GaAg₄Mg₃ [Immm] was studied in r²SCAN, where its imaginary part of the dielectric constant due to interband transitions at 3 eV equals 6.3 and its imaginary part of the dielectric constant due to interband transitions at 5 eV equals 2.6.
CuIr₃La₂Si₄ [P4̄m2] was studied in r²SCAN, where its imaginary part of the dielectric constant due to interband transitions at 3 eV equals 8.3 and its imaginary part of the dielectric constant due to interband transitions at 5 eV equals 8.4.
CdIrLa [Cmcm] was studied in r²SCAN, where its imaginary part of the dielectric constant due to interband transitions at 3 eV equals 16 and its imaginary part of the dielectric constant due to interband transitions at 5 eV equals 6.3.
Within r²SCAN, Y₄GeSe₃ [Cmmm] is found to have an imaginary part of the dielectric constant due to interband transitions at 0.5 eV of 11, an imaginary part of the dielectric constant due to interband transitions at 0.75 eV of 6.1, an imaginary part of the dielectric constant due to interband transitions at 1 eV of 3.0, an imaginary part of the dielectric constant due to interband transitions at 1.25 eV of 2.6, an imaginary part of the dielectric constant due to interband transitions at 1.5 eV of 2.6 and an imaginary part of the dielectric constant due to interband transitions at 2 eV of 5.2.
Within r²SCAN, Zn₆ScY [P4/mmm] is found to have an imaginary part of the dielectric constant due to interband transitions at 0.5 eV of 8.6, an imaginary part of the dielectric constant due to interband transitions at 0.75 eV of 7.2, an imaginary part of the dielectric constant due to interband transitions at 1 eV of 8.5, an imaginary part of the dielectric constant due to interband transitions at 1.25 eV of 12, an imaginary part of the dielectric constant due to interband transitions at 1.5 eV of 18 and an imaginary part of the dielectric constant due to interband transitions at 2 eV of 21.
Within r²SCAN, AlPd₆Zr [P4/mmm] is found to have an imaginary part of the dielectric constant due to interband transitions at 0.5 eV of 20, an imaginary part of the dielectric constant due to interband transitions at 0.75 eV of 22, an imaginary part of the dielectric constant due to interband transitions at 1 eV of 23, an imaginary part of the dielectric constant due to interband transitions at 1.25 eV of 27, an imaginary part of the dielectric constant due to interband transitions at 1.5 eV of 28 and an imaginary part of the dielectric constant due to interband transitions at 2 eV of 33.
Within r²SCAN, Al₅AgPtSr [Imm2] is found to have an imaginary part of the dielectric constant due to interband transitions at 3 eV of 15 and an imaginary part of the dielectric constant due to interband transitions at 5 eV of 4.8.
Ag4ZnIn7 [P-3m1] was studied in r²SCAN, where its imaginary part of the dielectric constant due to interband transitions at 0.5 eV equals 136, its imaginary part of the dielectric constant due to interband transitions at 0.75 eV equals 69, its imaginary part of the dielectric constant due to interband transitions at 1 eV equals 49, its imaginary part of the dielectric constant due to interband transitions at 1.25 eV equals 38, its imaginary part of the dielectric constant due to interband transitions at 1.5 eV equals 27 and its imaginary part of the dielectric constant due to interband transitions at 2 eV equals 20.
Within r²SCAN, Ni₅Sc₆Ge [Immm] is found to have an imaginary part of the dielectric constant due to interband transitions at 3 eV of 13 and an imaginary part of the dielectric constant due to interband transitions at 5 eV of 11.
Ni2IrAu [P4/mmm] was studied in r²SCAN, where its imaginary part of the dielectric constant due to interband transitions at 0.5 eV equals 139, its imaginary part of the dielectric constant due to interband transitions at 0.75 eV equals 90, its imaginary part of the dielectric constant due to interband transitions at 1 eV equals 75, its imaginary part of the dielectric constant due to interband transitions at 1.25 eV equals 44, its imaginary part of the dielectric constant due to interband transitions at 1.5 eV equals 41 and its imaginary part of the dielectric constant due to interband transitions at 2 eV equals 22.
In₃AuAgIrY₃ [P6̄] was studied in r²SCAN, where its imaginary part of the dielectric constant due to interband transitions at 0.5 eV equals 31, its imaginary part of the dielectric constant due to interband transitions at 0.75 eV equals 29, its imaginary part of the dielectric constant due to interband transitions at 1 eV equals 29, its imaginary part of the dielectric constant due to interband transitions at 1.25 eV equals 30, its imaginary part of the dielectric constant due to interband transitions at 1.5 eV equals 30 and its imaginary part of the dielectric constant due to interband transitions at 2 eV equals 20.
Within r²SCAN, CaY5Pd6 [Immm] is found to have an imaginary part of the dielectric constant due to interband transitions at 3 eV of 5.6 and an imaginary part of the dielectric constant due to interband transitions at 5 eV of 9.6.